Computed values

## OH-terminated m-HfO2(-111) (terminal OH: 2.3 nm⁻², bridging OH: 2.3 nm⁻²), O atom (in C6H15O3Si; bonded to C and Si) of the adsorbed product of the step O-H* + Si(OEt)4 → O-Si(OEt)3* + EtOH, θ = 0.76 nm⁻²
r²SCAN ΔSCF on r²SCAN+rVV10 geometries results
remark: its lab check passed, but had no case like this; the product may have lower forms
binding energy Eb of the oxygen 1s level with respect to the vacuum level of the surface without adsorbates (calibrated to one measured line): 536.42 eV
binding energy offset of the oxygen 1s photoemission peak from the substrate's own peak: 1.21 eV
initial-state term of ΔEB(O 1s) relative to the substrate line: -0.27 eV
O 1s final-state shift vs. the substrate line: 1.48 eV

## amorphous Al2O3 with 7.2 OH per nm², surface O atom (bonded to 2 Al, and to N of the adsorbate; 2.4 Å below the adsorbate-free surface's top heavy atom) beside intact adsorbed NH, coverage 0.90 per nm²
HSE06 ΔSCF on r²SCAN+rVV10 geometries results
remark: one small patch, and a learned potential made the glass; the surface is metastable, as it has a lower form; at best metastable, as a reacted form is lower; a bond of the surface opens
binding energy Eb of the oxygen 1s level with respect to the vacuum level of the surface without adsorbates (calibrated to one measured line): 537.73 eV
binding energy offset of the oxygen 1s photoemission peak from the substrate's own peak: 1.74 eV

## dehydrated amorphous SiO2 surface exposing strained silicon atoms and bearing 1.4 free OH groups per square nanometer, surface O atom (bonded to Si, and to Hf of the adsorbate; 0.2 Å below the adsorbate-free surface's top heavy atom) beside reacted HfI4 (inserted into a surface Si-O bond), θ = 0.69 nm⁻²
PBEsol ΔSCF on r²SCAN+rVV10 geometries results
remark: its lab check passed, but had no case like this; one small patch, and a learned potential made the glass; the surface is metastable, as it has a lower form; other products may be lower
binding energy Eb of the oxygen 1s level with respect to the vacuum level of the surface without adsorbates (calibrated to one measured line): 537.15 eV
binding energy offset of the oxygen 1s photoemission peak from the substrate's own peak: -1.02 eV